ordered Sn0.125Ge0.75Si0.125 (space group Amm2, orthorhombic)
functional: GFN1-xTB (tight binding)
volume: 25 Å³/atom

C16H10HgN4O2 (space group P-1, triclinic)
functional: r²SCANh
calculated minimum direct energy gap: 2.690 eV

potassium tin iodide K2SnI6 (space group Fm-3m, cubic)
functional: DFT (r2SCAN)
mass per unit volume: 4.053 g cm⁻³
average distance from each atom to its closest neighbor: 3.146 Å
length of lattice vector a: 11.62 Å
average I-site bond length (first coordination sphere): 2.871 Å

zirconium manganese gallium silicide ZrMn6GaSi5 (space group P-6m2, hexagonal)
functional: SevenNet-0 (machine-learned potential)
Hill shear modulus: 55.81 GPa
polycrystalline Young's modulus (Hill): 151.3 GPa
C11: 220.1 GPa
C12: 142.1 GPa
C13: 119.5 GPa
C33: 406.5 GPa